DFT results

DFT (PBE) run on TaRu (P4/mmm), +1% biaxial strain in the (110) plane finished: density of states within about 0.2 eV of the Fermi energy = 0.996 states/eV per atom, average band velocity magnitude at EF = 4.977 10⁵ m/s, strain energy = 2.862 meV per atom, avg. in-plane stress (+ = tension) = 2.850 GPa
DFT (PBE) run on Sr2ScS3F (I4mm), at 4.5 GPa finished: harmonic mean of the directional hole effective masses = 0.508 m0
DFT (PBE) run on diniobium carbide (P-3m1) finished: cell length a = 3.132 Å, c-axis length = 4.980 Å, ρ = 7.766 g/cm3, average nearest-neighbor distance = 2.194 Å, smallest first-neighbour distance of niobium = 2.194 Å, maximum first-shell Nb–neighbour separation r_max = 2.194 Å; vs measured: a = 3.122, c = 4.964 Å (Mo2C type), density = 7.85 g/cm³ (Mo2C type, x-ray)
DFT (PBEsol) run on AlTaRuCo5 (Pmm2) finished: density of states within about 0.2 eV of the Fermi energy = 1.319 states/eV per atom, spin polarization near EF = -23.62 %, highest spin moment of any atom = 0.768 μB
WC run on PdTaVS6, sheet finished: density of states within about 0.2 eV of the Fermi energy = 0.563 states/eV per atom, spin polarization near EF = 62.65 %, highest spin moment of any atom = 1.253 μB
DFT (PBE) run on Cs2NaSbCl6 double perovskite (Fm-3m) finished: computed min. direct gap = 3.215 eV
DFT (PBEsol) run on Al2NP (P-4m2), Pm order with 67% unlike pairs finished: average volume per atom = 15 Å^3/atom
rSCAN run on RuCo3PtSi10 (Imm2) finished: density of states within about 0.4 eV of the Fermi energy = 0.353 states/eV per atom